First-principles data

With MS-B86bl, we obtain for C6H2I4 (P21/c) a me* of 1.16 mₑ.
With rev-vdW-DF2, we obtain for beta-InSe (+3.6% shear, axes [1-100] and [11-20]) an energy difference ΔE with respect to the unstrained lattice of 2.519 meV/atom and a tangential stress of 0.740 GPa.
With GAM, we obtain for Mg2Ni2Si3 (C2/m) (pressurized to 4 GPa) a mean density of states in a window of roughly ±0.2 eV centred on EF of 0.275 states/eV per atom.
Calculations on Sc2C (P-3m1) (biaxially strained by -1.5% in the (0001) plane) with OFR2 yield a theoretical electronic band gap of 0.0 eV.
With r²SCAN+SOC, we obtain for Ba2OsP2 (I4/mmm) a theoretical electronic band gap of 0.0 eV.
Calculations on ScGaCl6 (C2) with rev-vdW-DF2 yield a min. optical phonon freq. at Γ (imag. as negative) of 80.79 1/cm, a strong-absorption onset (α = 10 μm⁻¹) of 3.385 eV, an optical reflectivity at a wavelength of 589 nm of 13.30 %, an index of refraction at 589 nm of 2.148, an extinction coefficient κ (λ = 589 nm) of 0.000 and an index of refraction at 193 nm of 1.766.
With r²SCAN+D4, we obtain for C2As2F12N2Te4 (P21/c) (pressurized to 1 GPa) a me* of 1.99 mₑ.
With r2SCAN meta-GGA, we obtain for Ti2Co3NiAl10 (Amm2) a distance from aluminum to the furthest atom in its first coordination sphere of 2.996 Å.